Formula & Space group & Theory & Result \\
\hline
tetragonal SnBaCl$_{4}$ & P4/mmm, No. 123 & GAM & hole mass (harmonic mean over directions) 1.542 m_e \\
Sr2Hg2InGa5 & C2 & hybrid DFT (HSE06) & volume 23.6 Å³/atom \\
rhombohedral BiHgNaCs & R3m, No. 160 & DFT (PBEsol) & volume 39.9 Å³/atom \\
trigonal PbInIO$_{6}$ & P312, No. 149 & MACE-MPA-0 (machine-learned potential) & elastic constant C44 30.52 GPa; Poisson's ratio (Hill average) 0.295; longitudinal speed of sound in a polycrystal 4.273 km/s; transverse speed of sound in a polycrystal 2.302 km/s; elastic Debye temperature 305.8 K \\